DFT results

crystal & symmetry & case & theory & result \\
\hline
AgMg2InS4 & Pmn21 & temperature: 600, bands: hse06, carriers: electrons, doping: 19 & AMSET without the carriers' screening of phonons (r2SCAN's bands fitted to HSE06's, with spin-orbit coupling) & electron mobility at 600 K (AMSET) 50 cm²/Vs; AMSET electron mobility along the second-best axis at 600 K 51 cm²/Vs; relative contribution of polar optical phonons to electron scattering in the pure crystal at 600 K 94 %; polar optical phonon scattering rate of electrons in the pure crystal at 600 K 123.6 per ps; electron mobility at n = 10¹⁹ cm⁻³ and 600 K (AMSET) 39 cm²/Vs; AMSET n-type conductivity at 600 K for n = 10¹⁹ cm⁻³ 62 S/cm \\
hexagonal Zr₉Mo₄B & P6₃/mmc & (213̄0) surface & r2SCAN meta-GGA & specific surface energy 2.1 J/m² \\
rhombohedral Ti₃Co₄Cu & R3̄m & - & revTPSS & mean atomic volume 12 Å3/atom \\
orthorhombic ZrMnSi & Pnma & - & r2SCAN meta-GGA & G-modulus 99 GPa; elastic modulus (E) 236 GPa \\